rhombohedral CuGeAsTe in R3m, no. 160 was studied in PBEsol+SOC, where its ω<sub>p</sub> equals 2.7 eV, its r.m.s. band velocity at the Fermi level equals 0.49 ×10⁶ m/s, its logarithmic average phonon frequency ω<sub>log</sub> equals 10 meV, its Allen–Dynes root-mean-square phonon frequency ω<sub>2</sub> equals 16 meV, its EPC constant λ × second moment of the phonon energy ⟨ω²⟩ equals 78 meV² and its phonon energy at which the cumulative electron-phonon coupling λ(ω) reaches half its total equals 9.1 meV.
tetragonal Cu<sub>2</sub>BeGeSe<sub>4</sub> in I-42m, no. 121 was studied in r2SCAN, where its rms displacement of Se along c at 298 K equals 0.089 Å and its root-mean-square displacement of selenium perpendicular to the c axis at 298 K equals 0.091 Å.
C6H6CuN5 in Pmmn was studied in r2SCAN and r2SCAN+rVV10, where its static ε<sub>r</sub> equals 4.
Within r2SCAN+U, YCoTeO6 in P-31c is found to have a per-axis rms displacement of Y atoms from equilibrium at 0 K of 0.036 Å, a per-axis rms displacement of Co atoms from equilibrium at 0 K of 0.033 Å, a per-axis rms displacement of Te atoms from equilibrium at 0 K of 0.028 Å and a per-axis rms displacement of O atoms from equilibrium at 0 K of 0.052 Å.
Within r2SCAN, AgPt(SO4)2 in C2/m (remark: without LO-TO splitting) is found to have an ω<sub>max</sub>(Γ) of 1298 cm-1.
Within HSE06+SOC, hole transport in tetragonal Ba<sub>2</sub>ZnF<sub>6</sub> in I4/mmm, no. 139 is found to have a Seebeck coefficient (1e+18 cm⁻³ doping, 600 K) of 831 uV/K, a Seebeck coefficient (1e+19 cm⁻³ doping, 600 K) of 632 uV/K, a Seebeck coefficient (1e+20 cm⁻³ doping, 600 K) of 434 uV/K and a Seebeck coefficient (1e+21 cm⁻³ doping, 600 K) of 232 uV/K.
Holes in Ge3F8 in P21/c was studied in HSE06+SOC, where its largest ratio of power factor to scattering time at room temperature equals 8.6 ×10¹⁰ W/(m K² s), its largest ratio of power factor to scattering time at 600 K equals 16 ×10¹⁰ W/(m K² s) and its largest ratio of power factor to scattering time at 900 K equals 20 ×10¹⁰ W/(m K² s).
Within r2SCAN, TaFeB in P-62m is found to have a per-axis rms displacement of Ta atoms from equilibrium at 298 K of 0.046 Å, a per-axis rms displacement of Fe atoms from equilibrium at 298 K of 0.053 Å and a per-axis rms displacement of B atoms from equilibrium at 298 K of 0.065 Å.